According to transition-state theory on r2SCAN+rVV10, the reaction [C4H9S]* + Ru(EtCp)2 → EtCp* + [C4H9S]Ru(EtCp) (Ru(EtCp)2 = bis(ethylcyclopentadienyl)ruthenium) at a full inhibitor layer of butanethiol (bound by BuSH → C4H9S* + H*; 4.4 per nm²), less one molecule per cell, on NiSi(010) without adsorbates, in the Pnma convention that takes b as the shortest axis (1.13 nm² periodic slab, gas held at 10 Pa) (remark: not checked against measurements; from a constrained structure, not a true saddle; the reference layer relaxed to a lower form; the slab has a lower form; with estimated vibrations) has a log10(r$_{net}$ / s⁻¹) per site at 150 °C, competing reactions neglected of -35.3, a log10(r$_{net}$ / s⁻¹) per site at 250 °C, competing reactions neglected of -28.9 and a log10(r$_{net}$ / s⁻¹) per site at 350 °C, competing reactions neglected of -24.4.

According to transition-state theory on optB88-vdW//r2SCAN+rVV10, the reaction [C4H7O]* + HfCp2Me2 → Me* + [C4H7O]Hf(C5H5)2Me* (HfCp2Me2 = bis(cyclopentadienyl)dimethylhafnium) at a full inhibitor layer of butanal (bound by butanal → C4H7O* + ½ H2; 3.8 per nm²) on bare Ru(0001) (1.57 nm² cell, gas at 10 Pa) (remark: not checked against measurements; the product can fall back, so it assumes a further step that takes 1 s; with estimated vibrations) has a log10(r$_{net}$ / s⁻¹) per site at 150 °C, competing reactions neglected of -2.5, a log10(r$_{net}$ / s⁻¹) per site at 250 °C, competing reactions neglected of -4.3 and a log10(r$_{net}$ / s⁻¹) per site at 350 °C, competing reactions neglected of -5.9.

According to transition-state theory on optB88-vdW//r2SCAN+rVV10, the reaction [C6H5O]* + MoCl5 → Cl* + [C6H5O]MoCl4 at a full inhibitor layer of phenol (bound by phenol → C6H5O* + ½ H2; 5.6 per nm²) on bare (100) face of TiN (1.78 nm² periodic slab, gas held at 10 Pa) (remark: not checked against measurements; from a constrained structure, not a true saddle; its electronic state is in doubt; the adsorbed precursor is ionized, so this holds only at about one per cell; the final products' energy is unknown; with estimated vibrations) has a log10(r$_{net}$ / s⁻¹) per site at 250 °C, competing reactions neglected of -52.6, a log10(r$_{net}$ / s⁻¹) per site at 400 °C, competing reactions neglected of -41.4 and a log10(r$_{net}$ / s⁻¹) per site at 550 °C, competing reactions neglected of -34.2.

At the transition-state theory on optB88-vdW//r2SCAN+rVV10 level, the reaction C4H9S* + H2 → BuSH + H* at a full inhibitor layer of butanethiol (bound by BuSH + OH* → C4H9S* + H2O; 3.8 per nm²) on disordered RuO$_2$/Ru(0001) with 3.8 OH nm⁻², a stand-in for ruthenium's native oxide (1.57 nm² periodic slab, gas held at 10 Pa) (remark: r2SCAN+rVV10 missed its lab check on layers' densities and losses; a structure isn't fully relaxed; its electronic state is in doubt; one patch of a glass that a learned potential made; other bonds change too) shows a log10 of the back-reaction rate constant in s⁻¹ at 250 °C of 5.5, an E$_A$ (Arrhenius) for volatile product desorption at 250 °C of 1.80 eV and a log10 k$_{des}$ (k$_{des}$ in s⁻¹) for the gaseous product at 250 °C of 1.8.

According to transition-state theory on optB88-vdW//r2SCAN+rVV10, the reaction Si-H* + RuCp2 → Si-Ru(C5H5)* + CpH (RuCp2 = bis(cyclopentadienyl)ruthenium) on Si(110), with one H on each top Si atom (1.25 nm² cell, gas at 10 Pa) (remark: r2SCAN+rVV10 missed its lab check on sticking probabilities; other bonds change too) has a log10(r$_{net}$ / s⁻¹) per site at 150 °C, competing reactions neglected of -19.3, a log10(r$_{net}$ / s⁻¹) per site at 250 °C, competing reactions neglected of -15.4, a log10(r$_{net}$ / s⁻¹) per site at 350 °C, competing reactions neglected of -12.8 and a log10(r$_{net}$ / s⁻¹) per site at 450 °C, competing reactions neglected of -10.8.

At the r2SCAN+rVV10 level, the reaction O-H* + HfCl4 → O-HfCl3* + HCl at a full inhibitor layer of dichlorodimethylsilane (bound by SiMe2Cl2 + H* → SiC2H6Cl* + HCl; 3.3 per nm²), less one molecule per cell, on a-HfO$_2$ slab with 6.7 surface OH per nm² (1.19 nm² surface unit cell) (remark: not checked against measurements; one patch of a glass that a learned potential made) shows a transition-state energy relative to the separated reactants of -0.05 eV, an energy barrier with respect to the adsorbed state of 1.17 eV, a change in transition-state energy on inhibition, inhibited minus uninhibited, most favourable site on each surface of 1.60 eV, a final-state energy with products adsorbed, relative to reactants at infinite separation of -0.35 eV and a net reaction energy with reactants and products at infinite separation of -0.23 eV.

According to optB88-vdW//r2SCAN+rVV10, the reaction [C4H9S]* + AlEt3 → Et* + [C4H9S]AlEt2 (AlEt3 = triethylaluminium) at a full inhibitor layer of butanethiol (bound by BuSH → C4H9S* + ½ H2; 6.1 per nm²) on bare Cu(111) (1.48 nm² cell) (remark: not checked against measurements; a higher saddle may lie on the way; a surface atom is drawn up, over an unknown barrier; an inhibitor lifts off the surface, over an unknown barrier; an unconfirmed saddle) has an energy barrier with respect to the adsorbed state of 1.78 eV.

According to ωB97M-V//r2SCAN+rVV10, the reaction Si-H* + B2H6 → Si-B2H5* + H2 on Si$_{0.5}$Ge$_{0.5}$(100)-2×1 surface with one hydrogen atom bonded to each end of every dimer (1.22 nm² surface unit cell) (remark: not checked against measurements; one random arrangement of the alloy) has a final-state energy with products adsorbed, relative to reactants at infinite separation of -0.04 eV, a net reaction energy with reactants and products at infinite separation of 0.02 eV and a by-product desorption energy of 0.06 eV.